{"compound": "N on O's site near the interface of SiO2 on the polar faces of GaN", "system": "1.3 Å into the amorphous SiO2 from interface 1, the Ga face, (0001), of GaN against SiO2, at a site bonded to 1 Ga + 1 Si", "method": "r2SCAN", "remark": "one site in one model; shallow levels aren't counted; includes a wider rearrangement of the stack", "most stable defect charge state with the Fermi energy at the valence-band maximum of GaN [e]": 3, "stable defect charge state at EF = EC of GaN [e]": -1}
{"compound": "interstitial H near the interface of Si3N4 on GaN(1-100)", "system": "0.8 Å into the amorphous Si3N4 from interface 2, bonded to 1 N at charge +1, bonded to 1 Ga + 1 Si at charge -1", "method": "HISS", "remark": "one site in one model; shallow levels aren't counted", "most stable defect charge state with the Fermi energy at the valence-band maximum of GaN [e]": 1, "stable defect charge state at EF = EC of GaN [e]": -1}
{"compound": "Ga vacancy near the GaN(0001)/HfO2 interface", "system": "6.1 Å into the GaN from interface 1, the Ga face, (0001), of GaN against HfO2, at a site bonded to 4 N", "method": "TASK", "remark": "one site in one model; shallow levels aren't counted; the defect moves or rebonds away from this site", "most stable defect charge state with the Fermi energy at the valence-band maximum of GaN [e]": 3, "stable defect charge state at EF = EC of GaN [e]": -3}